Calculated properties

TASK predicts that an O-vacancy defect near the SiO$_{2}$–4H-SiC(11-20) interface (3.9 Å into the amorphous SiO2 from interface 1, at a site bonded to 2 Si) (remark: one site in one model; a metastable level in HSE06; not converged with the cell's size; the same calculation in HSE06 missed its lab check) has a thermodynamic charge-state transition energy (+2/+1) measured from the valence band top of 4H-SiC of 0.24 eV.